an N dangling bond (backed by two Si) near the interface of nitrided SiO2 on Si(001), 2.0 Å into the amorphous SiO2 from interface 2 by HSE06 hybrid DFT (remark: one site in one model; one charge is only metastable; this method missed its lab check) => E_t − E_v (0/-1), Si -0.24 eV